| Formula | Space group | System | Theory | Remark | Result |
|---|---|---|---|---|---|
| H⁺ loss from the rearranged gas-phase MoO2H⁺ ion to give MoO2 | - | - | ωB97M-V//ωB97X-D3(BJ) | not checked against measurements; unsure, as CCSD(T) disagrees | dissociation energy at 0 K 8.68 eV |
| am-InGaZnO4 | - | O atom (bonded to 3 Ga; 3.88 Å from the defect) at an O vacancy (charge +2; the missing O was bonded to 1 In and 2 Zn; nearest metals In at 2.2 Å, Zn at 2.4 Å, Zn at 2.5 Å, Ga at 2.7 Å and Ga at 2.8 Å) | LAK on r2SCAN geometries | such values missed their lab check; a learned potential made the glass | quadrupole coupling C_Q of ¹⁷O 4.91 MHz |
| aqueous GaF2(H2O)-OGa(OH)2(H2O) + OH⁻ reaction (Ga–O cleavage, Ga2O3 cluster model) | - | hydrolysis in 1 M etchant with 3 extra explicit solvent waters | ωB97M-V/C-PCM//B3LYP-D4 | this method missed its lab check; the change with temperature is unreliable; the metal has fewer neighbors than in many solids, so may react far more easily than its film; the metal may hold too few waters; ωB97M-V's barriers on metals are below measured ones; forms with a further bridge, which can be much lower, were left out | log10 of the Eyring rate per bond in s⁻¹ (80 °C, 1 mol/L of etchant) 8.8 |
| amorphous In-Zn oxide (In:Zn = 5:1) | - | O atom (bonded to 4 In; 3.50 Å from the defect) at interstitial H (charge -1; as a hydroxyl; nearest metals In at 2.6 Å, In at 2.7 Å, In at 2.8 Å, In at 2.9 Å and In at 2.9 Å) | r2SCAN meta-GGA | such values missed their lab check; a learned potential made the glass; it may ionize in a larger cell; metals trap two of the electrons, and in HSE06 such forms are almost never as stable as charge +1; includes a lasting rearrangement of the glass | quadrupole coupling C_Q of ¹⁷O -2.48 MHz; field-gradient asymmetry η 0.40 |
| free-standing Hf0.5Zr0.5O2 slab (parent phase: antipolar orthorhombic Pbca, orientation: (100), cation layers: 8) | - | orientation given in the axes of a 10.0 × 5.2 × 5.1 Å cell, Hf planes alternating with Zr planes, both faces clean | r2SCAN+rVV10 | not checked against measurements | mean bond length of O bound to 2 cations (at the surface) 1.98 Å; mean Bader charge of O bound to 2 cations (at the surface) -1.23 e; mean bond length of O bound to 4 cations (at the surface) 2.22 Å; mean Bader charge of O bound to 4 cations (at the surface) -1.37 e |
| bixbyite In2O3 | Ia-3 | Cu on In's site, charge 0, spin 1, on the In site with 6 O at a mean 2.18 Å, about S6 symmetry, nucleus: In with 6 O at 2.14 to 2.23 Å, 6.36 Å from the atom with the most spin, mean of 6 alike | HSE06 hybrid DFT | the isotropic part lacks core polarization | principal ¹¹⁵In hyperfine value (smallest in size) -1.16 MHz; principal ¹¹⁵In hyperfine value (middle in size) -1.31 MHz; principal ¹¹⁵In hyperfine value (largest in size) -1.36 MHz |
| threefold-coordinated In atom (two P neighbors, one O neighbor, one dangling bond) near the Al2O3/In-terminated InP(001) interface | - | 0.4 Å into the InP from interface 2, the lower cation-terminated (001) face of InP against Al2O3, total charge 0, reaction: In-H → bare In + H in a nearby bond | RPBE + transition-state theory with a kT/h prefactor | one path at one site in one model; the bonds that change differ from those named; not checked against measurements | log10 of the zero-point-corrected forward rate per second (at 125 °C) -1.2; log10 of the zero-point-corrected forward rate per second (at 400 °C) 4.8 |
| gaseous SnMe3(OPh)⁻ | - | doublet, anion of: trimethyl(phenoxo)tin | ωB97X-D3(BJ) | - | shortest Sn-C distance (center to ligand) 2.165 Å; longest Sn-C distance (center to ligand) 2.256 Å; Sn-O distance 2.295 Å; smallest C-Sn-C angle 98 degrees; largest C-Sn-C angle 104 degrees; smallest C-Sn-O angle 86 degrees |
| amorphous In-Ga-Zn oxide (In:Ga:Zn = 4:1:1) | - | O atom (bonded to 4 In; 2.63 Å from the defect) at interstitial H (charge +1; as a hydroxyl; nearest metals In at 2.4 Å, In at 2.8 Å, In at 2.8 Å, In at 2.9 Å and Ga at 3.0 Å) | r2SCAN meta-GGA | not checked against measurements; a learned potential made the glass; without the cell's charged background, about 0.2 eV higher per unit of positive charge; with the core hole its sign may differ | initial-state O 1s binding-energy shift (relative to its element's mean in the defect-free film) 0.18 eV; initial-state O 1s binding-energy shift (relative to the same atom without the defect) 0.15 eV |
| In-Ga-Zn oxide (amorphous, 1:1:2 metal atomic ratio) | - | O atom (bonded to 1 Ga and 3 Zn; 3.93 Å from the defect) at an O vacancy (charge 0; the missing O was bonded to 2 In and 2 Zn; nearest metals Zn at 1.7 Å, In at 2.2 Å, In at 2.6 Å, Zn at 3.0 Å and Ga at 3.1 Å) | HSE06 on r2SCAN geometries | such values missed their lab check; a learned potential made the glass | quadrupole coupling C_Q of ¹⁷O -1.98 MHz |
| Hf0.5Zr0.5O2/SiO2 on Si(001) | - | O atom (bonded to 2 Si at 1.59 to 1.67 Å with an angle of 139°; 3.5 Å from the defect's centre; 0.8 Å into the amorphous SiO2 from the Si/SiO2 interface at the channel's lower face) at a Si dangling bond (backed by three Si) (charge -1; 0.4 Å into the Si from the Si/SiO2 interface at the channel's lower face) in a stack | r2SCAN ΔSCF on HSE06 geometries | atoms' shifts narrowly missed their lab check; one small model of the interface | core-level O 1s binding-energy shift (relative to the mean line inside the amorphous SiO2 on the channel's upper face without the defect) -1.22 eV |
| clean Ru(0001) surface | - | HfCl4 adsorbed on a full inhibitor layer of methanethiol (bound by MeSH → CH3S* + ½ H2; 6.3 per nm²), surface cell area 1.57 nm² | rev-vdW-DF2//r2SCAN+rVV10 | not checked against measurements; the inhibitors move aside, over an unknown barrier | molecular adsorption energy (negative if bound) -0.75 eV |
| a-SiOₓ (x = 1.5, Si44O66 model) | - | one H2O molecule, lowest-energy interstitial site of one cell, centre 2.61 Å from the nearest pristine host atom, shortest contact with the host H···O 1.98 Å, static configuration | r2SCAN+rVV10 | the glass is a bond-switching model | harmonic wavenumber of the guest with the glass held still (highest mode) 3760 cm-1; harmonic wavenumber of the guest with the glass held still (2nd highest mode) 3680 cm-1; harmonic wavenumber of the guest with the glass held still (3rd highest mode) 1620 cm-1; harmonic wavenumber of the guest with the glass held still (4th highest mode) 580 cm-1; harmonic wavenumber of the guest with the glass held still (5th highest mode) 520 cm-1; harmonic wavenumber of the guest with the glass held still (6th highest mode) 340 cm-1 |
| Pt | Fm-3m | Au on Pt's site at the intrinsic stacking fault on (111) | PBEsol on r2SCAN geometries | not checked against measurements | segregation energy (on the site nearest the fault plane, negative if bound) -0.065 eV |
| reaction of Ge(OH)3-OH with H3PO4 in water that breaks the Ge-O bond | - | extra explicit waters: 3, etchant: 1 M, mechanism: associative | PBE0-D3(BJ)/SMD//B3LYP-D4 | this method missed its lab check | Gibbs energy of the reactant complex relative to the separated reactants (25 °C) 7.2 kJ/mol; Gibbs energy of the first transition state relative to the separated reactants (Ge-O forms and H transfer, 25 °C) 32.9 kJ/mol; Gibbs energy of the first intermediate relative to the separated reactants (adduct, 25 °C) 28.7 kJ/mol; Gibbs energy of the second intermediate relative to the separated reactants (adduct, 25 °C) 25.9 kJ/mol; Gibbs energy of the second transition state relative to the separated reactants (Ge-O breaks, 25 °C) 27.1 kJ/mol; Gibbs energy of the product complex relative to the separated reactants (25 °C) 7.3 kJ/mol |
| substitutional Cu on Al sites at the Al3Sc(111)/TaN(0001) interface (WC-type TaN, Ta-terminated) | - | interfacial solute density of one atom per 0.87 nm², 1:4 surface cells in coincidence at 0°, TaN side strained by -1.6% and -1.6% | r2SCAN meta-GGA | this method missed its lab check; an idealized interface, with no sites tried inside the TaN; the host has moments that may be an artifact; the conductor would break within itself first | Rice-Wang change in the work of separation per solute atom (negative if embrittling) (solute on the Al3Sc fracture surface) 0.18 eV; change in the work of separation per area (solute on the Al3Sc fracture surface) 0.03 J/m² |